DFT results

formula & system & method & remark & ¹⁷O C_Q [MHz] \\
\hline
low-density a-InGaZnO4 model with ρ = 5.53 g·cm⁻³ & O atom (bonded to 1 In, 1 Ga and 1 Zn at 1.84 to 2.15 Å), quenched structure 4, no defects & LAK on r2SCAN geometries & such values missed their lab check; a learned potential made the glass & 5.40 \\